Computed values

- Sc7V9O24 (P1), (111) surface: r2SCAN+U+rVV10 surface energy 1.3 J m⁻²
- Ni5B3 (I4/mcm): r2SCAN volume 8 Å^3/atom
- tetragonal Fe$_4$CoAl$_5$ (P4/mmm, tetragonal): r2SCAN formation energy per atom -0.3 eV atom⁻¹
- hexagonal MnCoGe (P6$_3$mc, hexagonal): r2SCAN elongation ratio of the Wulff shape 1, average surface energy γ$_{avg}$ of the Wulff particle 1.32 J m⁻²